GaAlSSe2 in Cc, -4.5% biaxial strain in the (001) plane, other dimensions held by DFT (LDA) => energy relative to the unstrained structure 35.73 meV atom⁻¹, mean in-plane stress (negative in compression) -6.337 GPa